Simulation summary

[transition-state theory on optB88-vdW//r²SCAN+rVV10 (no better than guessing on published processes)] clean (110) surface of tungsten in comparison with amorphous SiO2 bearing 4.1 OH per square nanometer, initial uptake of (2,4-dimethylpentadienyl)(ethylcyclopentadienyl)ruthenium with no inhibitor, p_precursor = 10 Pa (remark: r2SCAN+rVV10 missed its lab check on sticking probabilities; first steps on ideal surfaces, not a film's selectivity; one patch of a glass that a learned potential made; the slab has a lower form; this approach missed its lab check on selectivity; uptake on SiO2 is rough; uptake on W(110) may be too high): decadic logarithm of the uptake rate ratio r(W(110))/r(SiO2) at 250 °C = 4.3, decadic logarithm of the uptake rate ratio r(W(110))/r(SiO2) at 350 °C = 3.4